Simulation summary

formula; theory; remark; formation energy [eV/atom]
non-crystalline Si0.79Y0.16La0.05O1.624N0.18; r2SCAN meta-GGA; a learned potential made the glass; -2.849